DFT results

r2SCAN run on marcasite FeS2 in Pnnm, (010) surface, ending in S over Fe finished: specific surface energy = 1.4 J/m^2
HSE06 run on Cd2ZnSe3 in Imm2, (010) surface, top layer CdSe, then ZnSe, from the bulk band edges finished: ionization potential (IP) = 6.2 eV
r2SCAN run on Fe3Si4 in C2/m, (010) surface, ending in Fe3Si4 over Fe3Si4 finished: isotropic part of the surface stress tensor (positive for tension) = 1.6 N/m
r2SCAN run on low quartz (SiO2), Ge–Ge complex (Ge_Si–Ge_Si) (remark: Ge_Si–Ge_Si(-2) has rearranged away from the named sites; some electrons of Ge_Si–Ge_Si(-2) may be the host's own; the host may rearrange around Ge_Si–Ge_Si(-2)) finished: metastable transition level ε(1−/2−) measured from the VBM = 6.13 eV
HSE06 run on rhombohedral BaTiO3, Cu atom occupying a Ti lattice site (Cu_Ti) (remark: further charges may be stable) finished: transition level ε(1−/2−) measured from the VBM = 0.98 eV, transition level ε(1−/2−) measured down from the CBM = 3.22 eV, transition level ε(2−/3−) measured from the VBM = 3.02 eV, transition level ε(2−/3−) measured down from the CBM = 1.19 eV
r²SCAN+rVV10 with HSE06 band edges run on LiCaYBr6 in P-31c, Zr atom occupying an Y lattice site (Zr_Y) finished: free-to-bound emission linewidth at 300 K (hole capture in charge state 0) = 0.45 eV
r2SCAN run on CuPdRhS4 in Imma, (101) surface, top layer Rh, then Cu finished: work function = 4.3 eV
r2SCAN run on Ca2V2O7 in P-1, (001) surface, ending in O over O and O finished: perpendicular relaxation of the outermost oxygen atoms away from the slab's central plane = 0.10 angstrom